DFT results

| Crystal | Space group | Case | Functional | Density of states within about 0.4 eV of the Fermi level [states/eV per atom] | Spin polarisation near the Fermi level [%] | Net spin moment of the cell [μB] | Largest spin moment on one atom [μB] |
|---|---|---|---|---|---|---|---|
| Ni₆PtFe | P4/mmm | V_Fe[0] center, 32 atoms/cell | DFT-PBE | 1.292 | -53.82 | 24.68 | 2.862 |